First-principles data

[PET-OMAD-S (machine-learned potential)] Al2B4As3PSb2 (Cm): volume = 17.7 Å³/atom
[BEEF-vdW] ZnHf4N3 (P63/mmc), Co dopant on a Zn site (Co(Zn)), 1 in 6: density of states within about 0.4 eV of the Fermi level = 0.381 states/eV per atom
[PBEsol] AlIrLu (10-10) surface (P-62m), 17.9 Å film: density of states within about 0.2 eV of the Fermi level = 0.648 states/eV per atom
[r2SCAN] Ga4Au2ReMn (C2/m) (remark: doubtful: it includes the strain energy of another functional's geometry): formation energy = -0.09 eV/atom
[HSEsol] VOF2 (Pnn2), Mn dopant on a vanadium site (Mn(V)), 1 in 8 (remark: doubtful): computed widest gap near the Fermi level = 0.644 eV
[r2SCAN] HgSbTeI (Cm), (010) surface, 6.4 Å film: electron affinity = 4.16 eV
[HSE06] Au2Pd3Ca (P6/mmm), Cd dopant on a Ca site (Cd(Ca)), 1 in 6: density of states within about 0.4 eV of the Fermi level = 0.344 states/eV per atom
[v2-sregTM] GaCu2AuSc4 (R-3m), Pt dopant on an Au site (Pt(Au)), 1 in 4: density of states within about 0.4 eV of the Fermi level = 0.726 states/eV per atom
[HSE06] ordered Ba0.5Sr0.5RuIrO6 (C2) (remark: doubtful): net magnetic moment = 0.11 μB/atom
[vdW-DF] Lu2TiO5 (Cmcm), (001) surface, 15.4 Å film: electron affinity = 1.25 eV
[r2SCAN] ZrV2 (P63/mmc), (10-10) surface, 4.5 Å film: surface energy = 2.01 J/m2
[r2SCAN] Au2InAl3 (P-4m2): lattice constant a = 4.345 Å, lattice constant c = 6.173 Å
[SevenNet-l3i5 (machine-learned potential)] ordered Hf0.5Zr0.5MoSi (Pmn21): transverse speed of sound in a polycrystal = 2.554 km/s, elastic Debye temperature = 333.2 K
[r2SCAN] CuBaAs (P63/mmc), neutral As monovacancy (V(As)), 24-atom cell: density of states within about 0.4 eV of the Fermi level = 0.373 states/eV per atom
[r2SCAN] BaMnFeP2 (I-4m2), S substituting for P, 1 in 10 (remark: doubtful): substitution energy = -0.55 eV
[r2SCAN] Al2Ga4AsSb5 (P1), neutral antisite Ga on the Al sublattice (Ga(Al)) (next to 4 Sb), 36-atom cell, from the pure elements: formation energy = 0.05 eV
[r2SCAN] CsCl-type CaHg (Pm-3m): density of states within about 0.2 eV of the Fermi level = 0.557 states/eV per atom, mean Fermi velocity = 8.326 10⁵ m/s
[MACE-MPA-0 (machine-learned potential)] alpha-Co (P63/mmc), substitutional Ta impurity (Ta(Co)), 1 in 36: substitution energy = -0.04 eV
[r²SCAN+SOC] InBiTe2 (R3m), (11-20) surface, 11.0 Å film: electron affinity = 4.21 eV
[r2SCAN] Ba3Pb5Si4O16 (Pm): density = 6.714 g/cm³, mean distance to the nearest neighbour = 1.862 Å, lattice constant a = 7.523 Å, lattice constant b = 5.589 Å, lattice constant c = 10.69 Å, β of the conventional cell = 90.28 °
[vdW-DF-C09] ScCl (R-3m), sheet, 1 layer: density of states within about 0.2 eV of the Fermi level = 1.797 states/eV per atom
[r2SCAN] KCsO (C2/m) (remark: doubtful: it relaxed to a cell whose proportions differ from the given one's by over 8%): volume = 30.1 Å³/atom
[r2SCAN] Ta4VHfSi4 (P4/m): density = 11.38 g/cm³, mean distance to the nearest neighbour = 2.518 Å, lattice constant a = 6.658 Å, lattice constant c = 3.506 Å, mean distance from V to its 4 nearest neighbours = 2.572 Å, mean distance from Hf to its 4 nearest neighbours = 2.670 Å
[HSEsol+SOC] Y4BiTe3 (Cmmm): computed band gap = 0.00 eV